First-principles data

| Compound | Symmetry | Case | Method | Total spin moment ms of the cell [Bohr magnetons] | Highest spin moment of any atom [Bohr magnetons] |
|---|---|---|---|---|---|
| Cd3MnTe4 | Pmm2 | Sb substituting for Te (next to 3 Cd and 1 Mn), 1 in 16 | DFT (PBEsol) | 0.998 | 4.093 |
| rhombohedral Ca2IN | R-3m | neutral vacant I site (VI), simulation box of 28 atoms | DFT (PBE) | 1 | 0.019 |